DFT results

Q: What does r²SCAN give for a neutral O monovacancy in NbO (Pm3̄m) (O-rich regime)?
A: The formation energy E_f is 6.1 eV.

Q: What does r²SCAN+rVV10 with HSE06 band edges give for a N-on-O substitution in C₇H₇LiO₄ (P2₁/c) (Wyckoff position 4e at (0.24, 0.05, 0.25))?
A: The 0–0 transition energy for hole capture starting from charge state -1 is 2.14 eV, the Franck–Condon shift for hole capture at charge -1 is 0.96 eV, the mean energy of the phonons coupled to hole capture by a centre of charge -1 is 75 meV, the Huang–Rhys factor S (lower bound, hole capture, q = -1) is 12.9, the crossing-point barrier for nonradiative multiphonon hole capture by the center in charge state -1 is 0.36 eV and the Eem (radiative h⁺ capture, initial charge -1) is 1.17 eV.

Task: estimate the HSE06 result for S vacancy in Ag2CdSiS4 (Pmn21) (site 2a at 0 0.39 0.87).
Answer: transition level ε(0/+2) measured from the VBM 0.66 eV, transition level ε(0/+2) measured down from the CBM 1.54 eV, transition level ε(−1/0) measured from the VBM 1.84 eV and transition level ε(−1/0) measured down from the CBM 0.36 eV

Q: What does r²SCAN give for a neutral Cd monovacancy in Mg₃CdO₄ (Pmn2₁) (Cd-rich regime)?
A: The formation energy without structural relaxation is 6.28 eV and the change in total magnetic moment is 2 μB.